First-principles data

the polar Pca2₁ phase of Hf0.5Zr0.5O2 with 6.25 cat.% Ce ((001) layer strained biaxially by +1%, random alloy modelled by a single Hf15Zr15Ce2O64 SQS, no domain walls, long axis as 1 and polarization direction as 3, fluorite taken as the nonpolar reference) was studied in DFT-PBEsol (remark: not checked against measurements), where its piezoelectric stress coefficient e33 equals -1.81 C m⁻², its piezoelectric stress coefficient e31 equals -2.04 C m⁻², its piezoelectric stress coefficient e32 equals -1.70 C m⁻², its piezoelectric stress coefficient e15 equals -0.34 C m⁻² and its piezoelectric stress coefficient e24 equals 0.64 C m⁻². Within r2SCAN+rVV10, Si(OEt)4 adsorbed on hydroxylated wurtzite ZnO(10-10), with 3.0 terminal OH, 3.0 bridging OH and 3.0 H2O per nm² (coverage 0.75 per nm², intact) is found to have a surface deformation energy of 0.08 eV, an adsorbate distortion energy of 0.07 eV, an adsorbate-surface interaction energy relative to the deformed fragments of -1.14 eV and a dispersion component of the adsorption energy from the nonlocal correlation functional of -0.61 eV. Within DFT-r2SCAN, O trapped at a vacancy in Hf (space group P63/mmc) (O next to 5 Hf) (remark: not checked against measurements; a site further from the vacancy may bind it more) is found to have a binding energy of interstitial oxygen to the vacancy excluding ZPE (positive for attraction) of 0.08 eV and a vacancy trapping energy of interstitial oxygen with zero-point correction (positive when trapping is favorable) of 0.08 eV. the gas-phase dissociative electron attachment e⁻ + CHBrI2 → CBrI2⁻ + H was studied in ωB97M-V//ωB97X-D3(BJ) (remark: not checked against measurements), where its thermochemical threshold Eth(0 K) equals 1.58 eV. Within HSE06 on r2SCAN geometries, an O atom (bonded to 3 In; 3.67 Å from the defect) at an O vacancy holding two H (charge +2; as one H on metal and a hydroxyl; the missing O was bonded to 2 In, 1 Ga and 1 Zn; nearest metals Ga at 2.0 Å, In at 2.2 Å, Zn at 2.5 Å, In at 2.5 Å and Zn at 3.2 Å) in a-InGaZnO4 (remark: such values missed their lab check; a learned potential made the glass) is found to have a NQCC C_Q for ¹⁷O of 5.77 MHz. interstitial O atom in the vicinity of the a-Al2O3/a-InGaZn4O7 interface (d = 2.3 Å from interface 2 into a-Al2O3, bonding: 3 Al (q = 0), 3 Al (q = -2)) was studied in TASK (remark: one site in one model; a metastable level in HSE06; the defect moves or rebonds away from this site; not converged with the cell's size; the same calculation in HSE06 missed its lab check), where its (0/-1) charge transition level above the VBM of amorphous InGaZn4O7 equals 0.68 eV and its (-1/-2) charge transition level above the VBM of amorphous InGaZn4O7 equals 0.41 eV. Within ωB97M-V//ωB97X-D3(BJ), the reaction RhClBr⁺(g) → RhBr(g) + Cl⁺(g) (remark: not checked against measurements; a ground state's spin is unsure) is found to have a dissociation energy (T = 0 K) of 6.01 eV. Within HSE06 ΔSCF on r2SCAN geometries, O_i–H_i in alpha-aluminium oxide (space group No. 167) (charge -1, atom: O with 1 H at 0.99 Å, 3 Al at 1.88 to 1.92 Å and 3 O at 2.08 to 2.32 Å, 1.0 Å from the defect) (remark: such values missed their lab check) is found to have an O 1s XPS chemical shift relative to the defect-free host of -0.11 eV. Interstitial Pt at the extrinsic stacking fault on (111) in Ge (space group Fd-3m) (charge 0, relative to its lowest site in the bulk) was studied in PBEsol on rescaled r2SCAN geometries (VASP) (remark: not checked against measurements), where its site energy ΔE for 6-fold Ge coordination, 1.7 Å from the central plane of the planar defect equals -0.146 eV. Within r2SCAN-D4//PBE0-D3(BJ), the gas-phase reaction BEt → B + Et (remark: not checked against measurements) is found to have a bond dissociation enthalpy, ΔH_298 of 344.6 kJ mol⁻¹. Within DFT-PBEsol, the band of the Ge-H stretch of GeH bonded to three Si (one mode per cell) at the reacting site before the step Cl* + H* → HCl(g) (at the two atoms of one dimer (Si-Cl and Ge-H)) on otherwise unpassivated Si(001)-2×1 surface (supercell cross-section 2.4 nm²) (remark: not checked against measurements; rough, from few k-points) is found to have an integrated IR absorption intensity per cell, summed over both in-plane polarisations of 18 km/mol. Within DFT-HSE06, Sc on Ga's site next to a vacancy of N in wurtzite GaN (space group P63mc) (net spin 0 μB at charge +3 and 1 μB at charge +2, in a metastable form at charge +3) (remark: the pair isn't bound at some charges; such barriers missed their lab check, and real ones can be far lower) is found to have an Eb,n (classical, CC diagram, q = +3 before capture) of 2.08 eV, a Marcus barrier for conduction-band electron capture by the +3 charge state of 1.88 eV, a classical hole capture barrier at charge +2 from the configuration coordinate diagram of 0.11 eV and a Marcus activation energy for hole capture by the defect in charge state +2 of 0.11 eV.